{"formula": "VPt", "sg": "P4/mmm", "xc": "r2SCAN meta-GGA", "formation energy from the elements [eV/atom]": -0.62}
{"formula": "SrAuZn₂Ge (strontium gold zinc germanide)", "sg": "I4mm, #107", "xc": "vdW-DF-C09", "formation energy from the elements [eV/atom]": -0.49}
{"formula": "AlB₂N₃", "sg": "Imm2, #44", "xc": "RPA@r²SCAN", "formation energy from the elements [eV/atom]": -1.15}
{"formula": "LaAuSi₂ (lanthanum gold silicide)", "sg": "R3̄m, #166", "xc": "r2SCAN meta-GGA", "formation energy from the elements [eV/atom]": -0.54}
{"formula": "V2MoRe", "sg": "F-43m", "xc": "HSE06 hybrid DFT", "formation energy from the elements [eV/atom]": -0.33}
{"formula": "TlSnSe₃ (thallium tin selenide)", "sg": "P3̄1m, #162", "xc": "HSE06+D3(BJ)", "remark": "doubtful: it includes the strain energy of another functional's geometry", "formation energy from the elements [eV/atom]": -0.20}
{"formula": "ZrTiCu2Si4", "sg": "P4mm", "xc": "r²SCAN+SOC", "formation energy from the elements [eV/atom]": -0.48}
{"formula": "ScInN2", "sg": "R-3m", "xc": "DFT (PBEsol)", "formation energy from the elements [eV/atom]": -0.96}
{"formula": "K₄CdN₂ (potassium cadmium nitride)", "sg": "R3̄m, #166", "xc": "PET-OMAD-S (machine-learned potential)", "formation energy from the elements [eV/atom]": 0.23}
{"formula": "BeZn₃SeTeS₂", "sg": "Pmm2, #25", "xc": "DFT (PBEsol)", "formation energy from the elements [eV/atom]": -0.66}
{"formula": "Ga2SeTeS", "sg": "Cc", "xc": "BEEF-vdW", "formation energy from the elements [eV/atom]": -0.53}
{"formula": "YSc2AlO6", "sg": "R3", "xc": "MACE-MPA-0 (machine-learned potential)", "formation energy from the elements [eV/atom]": -3.42}
{"formula": "SrNi₂Si (strontium nickel silicide)", "sg": "Pmmn, #59", "xc": "r²SCAN+rVV10", "formation energy from the elements [eV/atom]": -0.50}
{"formula": "Pd10ZnIn", "sg": "C2/m", "xc": "GAM", "formation energy from the elements [eV/atom]": -0.31}
{"formula": "Hg₂BeSSe₂", "sg": "P3m1, #156", "xc": "DFT-LDA", "remark": "doubtful: it includes the strain energy of another functional's geometry", "formation energy from the elements [eV/atom]": -0.33}
{"formula": "LaTiBN", "sg": "P4/nmm, #129", "xc": "r²SCAN+rVV10", "formation energy from the elements [eV/atom]": -0.95}
{"formula": "FrScO₂ (francium scandium oxide)", "sg": "I4̄2d, #122", "xc": "HSE06 hybrid DFT", "formation energy from the elements [eV/atom]": -2.73}
{"formula": "IrNi7", "sg": "Fm-3m", "xc": "RPA@PBEsol", "remark": "doubtful: it includes the strain energy of another functional's geometry", "formation energy from the elements [eV/atom]": 0.00}
{"formula": "InHgF₃ (indium mercury fluoride)", "sg": "Pm3̄m, #221", "xc": "HSE06 hybrid DFT", "formation energy from the elements [eV/atom]": -1.50}
{"formula": "intermetallic Pd₂AuIn₂", "sg": "P3m1, #156", "xc": "SCAN", "remark": "doubtful: it includes the strain energy of another functional's geometry", "formation energy from the elements [eV/atom]": -0.47}
{"formula": "KH₄WNS₄", "sg": "I4̄, #82", "xc": "r²SCAN+D3(BJ)", "formation energy from the elements [eV/atom]": -0.69}
{"formula": "Pd₃Ga₂B (palladium gallium boride)", "sg": "Pmm2, #25", "xc": "DFT-LDA", "remark": "doubtful: it includes the strain energy of another functional's geometry", "formation energy from the elements [eV/atom]": -0.35}
{"formula": "V₂NiSi₂ (vanadium nickel silicide)", "sg": "Immm, #71", "xc": "RPA@r²SCAN", "formation energy from the elements [eV/atom]": -0.46}
{"formula": "intermetallic WRu₂Ga", "sg": "Fm3̄m, #225", "xc": "DFT (PBEsol)", "formation energy from the elements [eV/atom]": -0.12}